First-principles data

## MgYCuZn in #216
r2SCAN results
calculated density: 5.348 g/cm3
average nearest-neighbour interatomic distance: 2.901 Å
a-axis lattice constant: 6.700 Å
mean Y-site bond distance (CN = 8): 2.901 Å